Formula	Symmetry	System	Functional	Result
Nb₃Mo₅	No. 229	partner: Ru(0001), face: (1 1 0)	r²SCAN	r²SCAN adhesion energy per unit area on ruthenium (0001) 4.84 J/m^2; wetting ratio Wad/2γ with Ru(0001) (r²SCAN) 0.861
Zr₂Si(001) grown on Hf₂S(10-12)	-	-	r2SCAN+rVV10	W_sep 3.24 J/m^2; shortest interatomic distance across the interface 2.62 Å; CPD 0.860 eV